Compound  Symmetry  Theory  Difference between the highest and the lowest plasma frequency [eV]
LaTe₃S  P4/nmm  r2SCAN+rVV10  7.61